Within Stillinger-Weber (force field), CdZn4Se5 (I-4m2) (+0.75% shear strain between [110] and [001]) is found to have an energy difference ΔE with respect to the unstrained lattice of 0.128 meV atom⁻¹ and a τ_shear of 0.225 GPa.